DFT results

Ca₂MgBeSb₂H₂ (P3m1, trigonal), (1+1) SL by DFT-HSE06 -> volume per atom 19.8 Å³/atom
LaPtCu₂ (R3m, rhombohedral) by DFT-r2SCAN -> density 9.829 g/cm^3, average nearest-neighbor distance 2.622 Å, a-axis length 4.271 Å, c lattice constant 14.79 Å, mean bond length at the Pt site for 10-fold coordination 2.807 Å
Nb5Pd (P4/mmm) by OFR2 -> density of electronic states g(E) within roughly 0.4 eV on either side of the Fermi level 1.042 states/eV per atom
WBC (P2/c, monoclinic), (2+2) SL by HISS -> density of electronic states g(E) within roughly 0.4 eV on either side of the Fermi level 0.248 states/eV per atom
isoferroplatinum (FePt₃) by DFT (LDA) (remark: not the ground state) -> calculated band gap 0.00 eV
chalcopyrite magnesium silicon arsenide by DFT-HSE06 -> me* 0.33 mₑ
Sc₄Hf₂TlIn (P4/mmm, tetragonal), (2+2) SL by DFT-PBEsol -> volume per atom 22.1 Å³/atom
NbMoAs₂ (Pc, monoclinic), (2+2) SL by WC -> calculated band gap 0.00 eV